{"compound": "ordered In₂.₅Ga₀.₅AsBi₂", "space_group": "#5", "method": "r2SCAN", "density of states within about 0.4 eV of the Fermi level [states/eV per atom]": 0.069}
{"compound": "GaSnSb", "space_group": "#164", "system": "[11̄00] axis strained uniaxially by -3%", "method": "PBEsol", "density of states within about 0.2 eV of the Fermi level [states/eV per atom]": 0.063, "energy relative to the unstrained cell [meV/atom]": 5.267, "uniaxial stress, positive in tension [GPa]": -1.798}
{"compound": "AgHg₂GaS₄", "space_group": "#121", "system": "(001) biaxial strain, ε = +1%", "method": "PBEsol", "volume [Å³ per atom]": 23.2}
{"compound": "ordered Cd₀.₅Zn₀.₅S₀.₇₅Te₀.₂₅", "space_group": "#160", "system": "(0001) biaxial strain, ε = -3%", "method": "PBEsol", "energy relative to the unstrained cell [meV/atom]": 14.08, "mean in-plane stress, positive in tension [GPa]": -3.283}
{"compound": "Hf₄GaSi", "space_group": "#97", "method": "BEEF-vdW", "energy of formation [eV per atom]": -0.56}
{"compound": "PdSe", "space_group": "P42/mmc", "system": "at 3 GPa", "method": "PBEsol", "change in volume [%]": -3.389}
{"compound": "Si3O4", "space_group": "P21/c", "method": "HSE06", "remark": "doubtful: it includes the strain energy of another functional's geometry", "energy of formation [eV per atom]": -2.05}
{"compound": "InGaZnO4", "space_group": "R3m", "method": "vdW-DF-C09", "volume [Å³ per atom]": 11.9}
{"compound": "Ba₂C", "space_group": "#129", "method": "PBEsol+D3(BJ)", "volume [Å³ per atom]": 42.5}
{"compound": "MoAlSb", "space_group": "#107", "method": "MACE-MPA-0 (machine-learned potential)", "volume [Å³ per atom]": 17.2}
{"compound": "Mg₂Ga₂S₅", "space_group": "#164", "method": "BEEF-vdW", "volume [Å³ per atom]": 21.2}
{"compound": "ordered BaSr₀.₅Ca₃.₅Zn", "space_group": "#107", "method": "r2SCAN", "volume [Å³ per atom]": 40.6}